## ordered Mg0.5Zn0.5Cl2 [P2/m], ultrathin sheet, 1 layer
HSE06@PBE results
conduction band minimum below the vacuum level: 2.90 eV

## HfSSe [P63mc], ultrathin sheet, 1 layer
PBE+D3(BJ) results
conduction band minimum below the vacuum level: 5.59 eV

## ZrGeO4 (zirconium orthogermanate) [I41/a], (001) facet, 7.9 Å film
BLYP results
conduction band minimum below the vacuum level: 3.49 eV

## Ba2ScTaS6(11-20) surface [R-3], 3.5 Å film
DFT-PBE results
conduction band minimum below the vacuum level: 5.35 eV

## ordered HgS0.2Se0.4Te0.4(11-20) surface [R3m], 8.8 Å film
DFT-PBEsol results
conduction band minimum below the vacuum level: 4.54 eV

## orthorhombic zinc germanium dinitride(100) surface, 13.8 Å film
DFT-PBE results
conduction band minimum below the vacuum level: 4.46 eV

## Cs3HBr2 [P-6m2], (11-20) surface, 9.8 Å film
DFT-PBE results
conduction band minimum below the vacuum level: 1.28 eV

## MgGeN2 (magnesium germanium nitride) [P3m1], (11-20) facet, 4.9 Å film
DFT-HSE06 results
conduction band minimum below the vacuum level: 4.06 eV